Calculated properties

At the HSE12s level, Pb substituting for Ru (site 2 of 2) in Ru2Si (space group Pnma) (1 in 16) shows a D(E) averaged from about 0.4 eV below to about 0.4 eV above E_F of 0.420 states/eV per atom. At the DFT-r2SCAN level, a neutral Sc-on-Al antisite (ScAl) in tetragonal Sc9HfAl2 (space group #123) (cell size N_atoms = 24) shows a D(E) averaged from about 0.4 eV below to about 0.4 eV above E_F of 1.280 states/eV per atom. At the DFT-HSE06 level, a neutral native Ga interstitial (Ga_i) in orthorhombic SrAg2InGa (space group #44) (cell size N_atoms = 25) shows a D(E) averaged from about 0.4 eV below to about 0.4 eV above E_F of 0.342 states/eV per atom. At the DFT-r2SCAN level, rhombohedral LaRhCuZn (space group #160) shows a D(E) averaged from about 0.4 eV below to about 0.4 eV above E_F of 0.467 states/eV per atom. At the DFT-r2SCAN level, C at the B position (C_B) in tetragonal Sc2VIr5B2 (space group #127) (sublattice concentration 1/8) shows a D(E) averaged from about 0.4 eV below to about 0.4 eV above E_F of 0.375 states/eV per atom, a spin polarisation near the Fermi level of 40.55 % and a maximum atom-resolved spin moment of 1.308 μB. According to optB88-vdW, Pb substituting for Mo in TiWMo2Co12 (space group P-6m2) (1 in 6) has a D(E) averaged from about 0.4 eV below to about 0.4 eV above E_F of 1.045 states/eV per atom. According to HSE12s, tetragonal Mg2AuAg (space group #123) has a D(E) averaged from about 0.4 eV below to about 0.4 eV above E_F of 0.256 states/eV per atom. According to DFT-r2SCAN, the neutral Au vacancy (VAu) in cubic Nb6NiAu (space group #200) (cell size N_atoms = 32) has a D(E) averaged from about 0.4 eV below to about 0.4 eV above E_F of 1.107 states/eV per atom. At the DFT-PBEsol level, a neutral Ga-on-Na antisite (GaNa) (12-fold site) in monoclinic Na5GaGe2 (space group #11) (cell size N_atoms = 32) shows a D(E) averaged from about 0.4 eV below to about 0.4 eV above E_F of 0.185 states/eV per atom. According to DFT-PBEsol, YbPb (space group P4/mmm) (remark: doubtful) has a D(E) averaged from about 0.4 eV below to about 0.4 eV above E_F of 3.971 states/eV per atom. According to DFT-HSE06, Cu at the Ru position (CuRu) in tetragonal CaNiRuGe2 (space group #119) (sublattice concentration 1/5) has a D(E) averaged from about 0.4 eV below to about 0.4 eV above E_F of 0.305 states/eV per atom. According to DFT-r2SCAN, orthorhombic La2Pt3InSi4 (space group #21) has a D(E) averaged from about 0.4 eV below to about 0.4 eV above E_F of 0.299 states/eV per atom. According to rev-vdW-DF2, Ni at the Au position (NiAu) in trigonal Au2Zn3 (space group #164) (sublattice concentration 1/18) has a D(E) averaged from about 0.4 eV below to about 0.4 eV above E_F of 0.348 states/eV per atom. According to mBEEF, a neutral Co-on-Ni antisite in Ti2CoNiSi2 (space group Pmc21) (24-atom cell) (remark: doubtful: the average over energy may be far from the value at the Fermi level itself, and can even change the other way) has a D(E) averaged from about 0.4 eV below to about 0.4 eV above E_F of 0.694 states/eV per atom. At the MS-B86bl level, tetragonal Hf2Nb2CN3 (space group #123) shows a D(E) averaged from about 0.4 eV below to about 0.4 eV above E_F of 0.403 states/eV per atom. According to vdW-DF2, Ga substituting for B in Ba3Pt7B2 (space group C2/m) (1 in 6) has a D(E) averaged from about 0.4 eV below to about 0.4 eV above E_F of 0.295 states/eV per atom.